When interstitial Re in Si-I (ground-state structure at each charge state q) is calculated with HSE06 hybrid DFT, the isotropic elastic dipole in charge state -1 with the Fermi level at the VBM (positive for lattice expansion) is -1.1 eV.